First-principles data

Q: What does r2SCAN give for orthorhombic Hf2Rh5Pt in Pbam?
A: The wavelength (dip in reflectance) is 550 nm and the reflectance (dip in reflectance) is 38 %.

Q: What does r2SCAN give for tetragonal ScHfZr2N in P4/mmm?
A: The wavelength (dip in reflectance) is 540 nm and the reflectance (dip in reflectance) is 42 %.

Task: estimate the r2SCAN result for tetragonal YCu3Ga4 in P4/mmm.
Answer: wavelength (dip in reflectance) 560 nm and reflectance (dip in reflectance) 56 %

Q: What does r2SCAN give for tetragonal PrCoSi in P4/nmm?
A: The wavelength (dip in reflectance) is 440 nm and the reflectance (dip in reflectance) is 37 %.